Computed values

3C-carborundum, Fe dopant on a Si site, 3C polytype, charge +1, spin 1/2, about D2d symmetry, nucleus: Fe with 4 C at 1.89 to 1.90 Å, part of the defect and with the most spin by r²SCAN on HSE06 geometries (remark: the ground state is unsure; may be spin-contaminated) => net spin within the atom's Voronoi cell 1.206 electrons
monoclinic HfO2 [P21/c], interstitial Ag, charge 0, spin 1/2, about C1 symmetry, nucleus: Hf with 7 O at 2.06 to 2.27 Å and 1 Ag at 2.75 Å, 2.75 Å from the atom with the most spin by PBEsol on HSE06 geometries (remark: this charge is never the stable one) => net spin within the atom's Voronoi cell 0.109 electrons